Formula & Space group & Method & Result & experimental value \\
\hline
orthorhombic VTlS$_{3}$ & Cmc2$_{1}$ & r2SCAN+rVV10 & cell volume per atom 21.9 A^3/atom & - \\
orthorhombic Ta$_{3}$N$_{4}$ & Amm2 & r2SCAN meta-GGA & formation enthalpy -1.26 eV/atom & - \\
rhombohedral copper iodide & R$\bar{3}$m & optB86b-vdW & density 6.00 g/cm³; energy relative to the most stable decomposition products 19 meV per atom & CuI (marshite, F-43m): density = 5.63 g/cm³ \\
tetragonal Co$_{2}$ScSi$_{2}$ & I4/mmm & DFT (PBEsol) & resistivity ρ at 300 K 16.4 μΩ cm & - \\
trigonal PbNa$_{2}$Se$_{2}$ & P$\bar{3}$m1 & r2SCAN+rVV10, with polar phonons by Feynman's polaron & Fröhlich polaron mass for electrons 0.418 m_e; phonon-renormalized hole mass (Fröhlich polaron) 1.666 m_e & - \\
SnP2O7 & R-3 & HSE06 hybrid DFT & calculated smallest valence-to-conduction band separation at the same k-point 6.70 eV & - \\
hexagonal SrRa$_{2}$I$_{6}$ & P$\bar{6}$2m & r2SCAN+rVV10 & minimum optical vibrational frequency 41 cm^-1; maximum phonon frequency ω$_{max}$ 135 cm^-1 & - \\
cubic CaNaSb & F$\bar{4}$3m & r2SCAN+rVV10 & formation enthalpy -0.94 eV/atom & - \\